DFT results

formula, space group, system, theory, remark, result
trigonal Cu5Ni, "P-3m1, No. 164", -, DFT (r2SCAN), -, density of electronic states g(E) within roughly 0.2 eV on either side of the Fermi level 0.402 states/eV per atom; electron spin polarization in an energy window around E_F -18.42 %; max. atomic spin moment m_s 0.414 μB
triclinic Ti3Pb2O8, "P-1, No. 2", "substitutional Sb on the Pb site (Sb_Pb), 1 in 4", vdW-DF-cx, -, net magnetic moment of the simulation cell (spin only) 0.994 μB; max. atomic spin moment m_s 0.509 μB
tetragonal CuAu14Mg, "P4/mmm, No. 123", -, vdW-DF2, -, density of electronic states g(E) within roughly 0.4 eV on either side of the Fermi level 0.292 states/eV per atom
tetragonal Sc4SbTe3, "I4/mmm, No. 139", -, hybrid DFT (HSE06), -, computed band-gap energy 0.00 eV
cubic AlCu2Sc, "Fm-3m, No. 225", "substitutional W on the Sc site (W_Sc), 1 in 8", DFT (r2SCAN), -, density of electronic states g(E) within roughly 0.4 eV on either side of the Fermi level 0.307 states/eV per atom
Ag2Zn7, P-31m, "Cd substituting for Ag, 1 in 6", DFT (r2SCAN), -, density of electronic states g(E) within roughly 0.4 eV on either side of the Fermi level 0.300 states/eV per atom
cubic PbTe2(001) slab, "Pa-3, No. 205", 7.6 Å film, PET-OMat-S (machine-learned potential), -, surface energy 0.11 J m-2
monoclinic WNbS3Se, "Pm, No. 6", "two-dimensional structure, 2 layers", optB88-vdW, -, cleavage energy E_cl 0.54 J m-2
Ni3Sr2, -, "(110) slab, about 9 Å thick", hybrid DFT (HSE06), -, work function 2.77 eV
trigonal OsHfAs, "P31m, No. 157", "neutral vacant Hf site (Va_Hf), 27-atom cell, from the pure elements", hybrid DFT (HSE06), doubtful: it includes the strain energy of another functional's geometry, energy of formation 1.52 eV
Al3AsSb2, P63mc, "(10-10) surface, 11.0 Å film", PET-MAD-S 1.6 (machine-learned potential), -, surface energy 0.56 J m-2
Cu2GaBSe2S2, Ama2, -, PET-MAD-S 1.6 (machine-learned potential), -, incompressibility 79 GPa
tetragonal La5SiTe4(110) slab, "I4/m, No. 87", 14.2 Å film, MACE-MPA-0 (machine-learned potential), -, surface energy 0.51 J m-2
tetragonal Mo3B2, "P4/mbm, No. 127", "substitutional As on the Mo site (As_Mo) (6-fold site), 1 in 18", DFT (r2SCAN), -, substitution energy 3.48 eV
cubic PtRhSi, "F-43m, No. 216", "substitutional Au on the Pt site (Au_Pt), 1 in 8", DFT (LDA), -, substitution energy 0.96 eV
monoclinic InRbP(010) slab, "C2/m, No. 12", 6.2 Å film, optB88-vdW, doubtful: it includes the strain energy of another functional's geometry, surface energy 0.59 J m-2
Ta2N, P-31m, "Ga substituting for Ta, 16.7% Ga", DFT (PBEsol), -, density of electronic states g(E) within roughly 0.4 eV on either side of the Fermi level 0.363 states/eV per atom
hexagonal SnIn, "P-6m2, No. 187", "substitutional Pb on the In site (Pb_In), 1 in 18", PET-OMAD-S (machine-learned potential), -, substitution energy 0.04 eV
rhombohedral SrBaCl4, "R-3m, No. 166", -, hybrid DFT (HSE06), -, computed band-gap energy 6.64 eV
rhombohedral Ga2In2Sc3N7, "R3m, No. 160", -, DFT (PBEsol), -, "average high-frequency dielectric constant 9.250; n_avg (long-wavelength limit, mean over directions) 3.041"
CaZnAsH, R-3m, "(11-20) surface, 4.1 Å film", r2SCAN+SOC, doubtful: it includes the strain energy of another functional's geometry, surface energy 0.64 J m-2
trigonal B3N2As, "P3m1, No. 156", "substitutional Te on the As site (Te_As) (site 2 of 2), 1 in 8", DFT (LDA), doubtful, density of electronic states g(E) within roughly 0.4 eV on either side of the Fermi level 0.161 states/eV per atom
CaMg2La, Fm-3m, "neutral Mg-on-Ca antisite, 32-atom cell", HSEsol, -, density of electronic states g(E) within roughly 0.4 eV on either side of the Fermi level 0.659 states/eV per atom
In2Si2TeS5, -, two-dimensional structure, DFT (PBEsol), -, hole conductivity effective mass (directional harmonic mean) 0.497 m0
hexagonal Zn2AgY3Mg3(10-10) slab, "P-62m, No. 189", 12.9 Å film, DFT (LDA), doubtful: it includes the strain energy of another functional's geometry, surface energy 1.55 J m-2
rhombohedral Ni3PtO6, "R3, No. 146", "substitutional Co on the Ni site (Co_Ni) (site 3 of 3), 1 in 12", DFT (r2SCAN), -, substitution energy -0.06 eV
tetragonal ZnAgZr4(110) slab, "P4/mmm, No. 123", 4.6 Å film, HISS+SOC, -, density of electronic states g(E) within roughly 0.2 eV on either side of the Fermi level 1.009 states/eV per atom
monoclinic MoTaAs4, "Cm, No. 8", "substitutional Zr on the Ta site (Zr_Ta), 1 in 6", DFT (PBEsol), -, density of electronic states g(E) within roughly 0.4 eV on either side of the Fermi level 0.400 states/eV per atom
orthorhombic Mg2CaAsP, "Cmmm, No. 65", -, DFT (PBEsol), -, max. Γ phonon freq. (computed cell) 397.2 1/cm
Al3Sc2Ge2, -, "(100) slab, about 10 Å thick (on the ordered crystal's own axes), with In for the outermost Al", DFT (PBEsol), -, average nearest-neighbor distance 2.675 Å; separation of the outermost nuclei along the surface normal 9.137 Å; first-neighbor distance from a substitutional site to the film's host atoms 2.822 Å
tetragonal Zn2MgTe3(100) slab, "I-4m2, No. 119", 6.5 Å film, DFT (PBEsol), -, ionization potential 5.30 eV
tetragonal Ag2Mg4Sr(001) slab, "P4_2/mnm, No. 136", 11.4 Å film, hybrid DFT (HSE06), doubtful, work function 3.51 eV